{"formula": "4H-SiC(0001), with one OH on each top Si atom", "case": "ordered monolayer of the aminosilane C16H37NSi (O-H* + R-SiMe2(NMe2) → O-SiMe2R* + HNMe2, R = dodecyl)", "xc": "r²SCAN+rVV10 on rev-vdW-DF2 geometries", "remark": "not checked against measurements; on the hexagonally stacked one of this polytype's two terraces; a small difference, which magnifies errors", "incremental reaction energy per added molecule (2.04 → 2.44 nm⁻², negative if exothermic) [eV]": 0.1}
{"formula": "clean (110) facet of RuAl", "case": "ordered monolayer of the phosphonic acid C4H11O3P (R-PO(OH)2 → RPO3H* + ½ H2, R = butyl)", "xc": "BEEF-vdW on rev-vdW-DF2 geometries", "remark": "not checked against measurements; r2SCAN+rVV10's magnetism here may be an artefact; a small difference, which magnifies errors", "incremental reaction energy per added molecule (3.19 → 3.99 nm⁻², negative if exothermic) [eV]": -1.3}
{"formula": "bare monoclinic ZrO2(-111)", "case": "ordered monolayer of the thiol C6HF5S (R-SH → RS* + H*, R = pentafluorophenyl, H* on a surface anion)", "xc": "BEEF-vdW on rev-vdW-DF2 geometries", "remark": "not checked against measurements; a small difference, which magnifies errors", "incremental reaction energy per added molecule (2.25 → 3.38 nm⁻², negative if exothermic) [eV]": -0.2}
{"formula": "bare Ir(111)", "case": "ordered monolayer of the amine C10H6F17N (R-NH2 → RNH2*, R = 1H,1H,2H,2H-perfluorodecyl)", "xc": "rev-vdW-DF2", "remark": "not checked against measurements; a thicker slab probably binds a little more strongly; a small difference, which magnifies errors", "incremental reaction energy per added molecule (2.24 → 2.62 nm⁻², negative if exothermic) [eV]": -2.0, "incremental reaction energy per added molecule (2.62 → 3.14 nm⁻², negative if exothermic) [eV]": -1.4}
{"formula": "H/Si(110) (1 ML, on-top sites)", "case": "ordered monolayer of the alkyne C12H5F17 (Si-H* + R-C≡CH → Si-CH=CHR*, R = 1H,1H,2H,2H-perfluorodecyl)", "xc": "rev-vdW-DF2", "remark": "not checked against measurements; a small difference, which magnifies errors", "incremental reaction energy per added molecule (2.39 → 3.19 nm⁻², negative if exothermic) [eV]": -2.6}
{"formula": "adsorbate-free rutile-type GeO2(110)", "case": "ordered monolayer of the amine C12H27N (R-NH2 → RNH2*, R = dodecyl)", "xc": "BEEF-vdW on rev-vdW-DF2 geometries", "remark": "not checked against measurements; sensitive to the slab's thickness; a small difference, which magnifies errors; at one density or more, not every molecule is bonded to the surface", "incremental reaction energy per added molecule (3.74 → 4.20 nm⁻², negative if exothermic) [eV]": -1.5}